At the DFT (PBE) level, the (10-10) surface of WSiC2 [P63mc] (13.4 Å film) shows a density of states within about 0.2 eV of the Fermi level of 0.437 states/eV per atom. At the DFT (PBEsol) level, the ordered Mg0.5Zn0.5 (100) surface [Pmmn, No. 59] (slab thickness = 7.8 Å) (remark: doubtful) shows a density of states within about 0.2 eV of the Fermi level of 0.358 states/eV per atom. At the BLYP level, Ti4C3N [R-3m, No. 166] shows a density of states within about 0.2 eV of the Fermi level of 0.208 states/eV per atom. According to DFT (PBEsol), the ordered PdGe0.5Si0.5 (010) surface [Pmc21, No. 26] (slab thickness = 6.2 Å) has a density of states within about 0.2 eV of the Fermi level of 0.470 states/eV per atom.